First-principles data

Pca2_1 HfO$_2$ (011) slab in vacuum (12 cation layers), c as the polar axis, unpassivated | r2SCAN+rVV10 (remark: not checked against measurements; it may have no barrier to the lower form; only metastable) | polar displacement in the film's middle as a share of the bulk's (along the bulk's direction): 69 % | polar displacement of the cations relative to the anions in the film's middle (in-plane magnitude): 0.207 Å | polar displacement of the cations relative to the anions in the film's middle (toward the positive face): 0.076 Å